DFT results

crystal; symmetry; system; method; remark; result; experiment
Y3Sc4N7; R-3m; -; SCAN+rVV10; -; "calculated largest energy gap near the Fermi level 0.325 eV; calculated gap between the highest occupied and lowest unoccupied levels 0.325 eV"; -
triclinic ordered Ta1.5Nb0.5O5; P1; neutral vacancy on the Ta sublattice (VTa) (site 1 of 3), 28-atom supercell; LAK; -; "calculated largest energy gap near the Fermi level 1.985 eV; calculated gap between the highest occupied and lowest unoccupied levels 1.985 eV"; -
monoclinic Na3ScF6 (sodium hexafluoroscandate); P2_1/c; Se substituting for F (SeF) (site 1 of 3), substituted fraction x = 1/24; r2SCAN; -; "calculated largest energy gap near the Fermi level 3.656 eV; calculated gap between the highest occupied and lowest unoccupied levels 1.122 eV"; -
MoPO5; P4/n; N substituting for O (1-fold site), 10% N; HSE06@PBE; doubtful; calculated largest energy gap near the Fermi level 2.024 eV; -
Rh2O3(II)-type aluminum(III) oxide; -; Ni substituting for Al (NiAl), substituted fraction x = 1/16; r2SCAN+rVV10; -; "calculated largest energy gap near the Fermi level 3.194 eV; calculated gap between the highest occupied and lowest unoccupied levels 0.810 eV"; undoped Al2O3 (phase not stated): band gap = 8.7 eV (approximate value)
monoclinic Y3Sc2In3N8; C2/m; neutral vacancy on the Y sublattice (VY) (site 1 of 2), 32-atom supercell; DD-PBE0; doubtful: the moment doesn't fit the electron count, so bands are partly filled on this k-mesh; "calculated largest energy gap near the Fermi level 1.605 eV; calculated gap between the highest occupied and lowest unoccupied levels 0.000 eV; net spin magnetic moment per cell 2 Bohr magnetons; largest atomic spin magnetic moment 0.495 Bohr magnetons"; -
cubic Ba2UMnO6; Fm-3m; -; PBEsol; -; "calculated largest energy gap near the Fermi level 1.194 eV; calculated gap between the highest occupied and lowest unoccupied levels 0.000 eV"; -
cubic NaO3Cl; -; Mg substituting for Na (MgNa), substituted fraction x = 1/8; AM05; -; "calculated largest energy gap near the Fermi level 4.199 eV; calculated gap between the highest occupied and lowest unoccupied levels 0.089 eV"; -
Cs3PdH5; P4/mbm; neutral He interstitial, 36-atom cell; HSE06; -; "calculated largest energy gap near the Fermi level 3.197 eV; calculated gap between the highest occupied and lowest unoccupied levels 3.197 eV"; -
Sr2AuBiO6; C2/m; -; LC-ωPBE; -; "calculated largest energy gap near the Fermi level 8.465 eV; calculated gap between the highest occupied and lowest unoccupied levels 8.465 eV"; -
LiAg3I4; I-42m; neutral Ag vacancy (site 1 of 2), 32-atom cell; optB88-vdW; -; "calculated largest energy gap near the Fermi level 2.023 eV; calculated gap between the highest occupied and lowest unoccupied levels 0.000 eV"; -
monoclinic Sb2AsS2; C2/m; Zn substituting for S (ZnS) (3-fold site), dopant: Zn, 25%; r2SCAN+rVV10; -; "calculated largest energy gap near the Fermi level 0.350 eV; calculated gap between the highest occupied and lowest unoccupied levels 0.350 eV"; -